Crystal  Symmetry  Functional  Remark  Total magnetic moment per atom [μB per atom]
SrLuCuFeO5  P4mm  r2SCAN+U  -  0.00
Ag4Lu4O9  #8  r²SCAN  -  0.00
NdSr2Zn6  #74  r²SCAN  4f moments left out  0.00
ClMnS  #59  GGA-PBE  -  0.00
LuCd2Al  Fm-3m  r²SCAN  -  0.00
Al2O3 (aluminium oxide)  #33  r²SCAN  -  0.00
Cl5Cs2Mn  #123  r2SCAN+U  -  0.00
SrCO3 (strontium carbonate)  #160  r²SCAN  -  0.00
NiS4Zn3  #160  r²SCAN  -  0.00
double perovskite cesium sodium yttrium fluoride  -  HSE  -  0.00
O7Pb3Rb2  #5  r2SCAN+rVV10  -  0.00
Hg7Ni2Pb5Rh4  #8  r2SCAN+rVV10  -  0.00
PdSn2  #64  r²SCAN  -  0.00
ordered TiNBr0.5Cl0.5  #7  r2SCAN+rVV10  -  0.00
F8NbV  #65  r2SCAN+U  -  0.00
Ge2Ru2Th  #139  r²SCAN  -  0.00
Bi2FeCrO6 (bismuth iron chromium oxide)  #12  r2SCAN+U  -  0.00
BeZr6Br12  R-3  r2SCAN+rVV10  -  0.00
B2Os3SiZr3  #189  r²SCAN  -  0.00
AgBa2IO6  #225  r2SCAN+rVV10  -  0.00
Br2N2O  #4  r2SCAN+rVV10  -  0.00
RaI2 (radium diiodide)  #62  r2SCAN+rVV10  -  0.00
CdF2·2H2O  #12  r2SCAN+D4  -  0.00
BaPbTe4Tl2  #121  r2SCAN+rVV10  -  0.00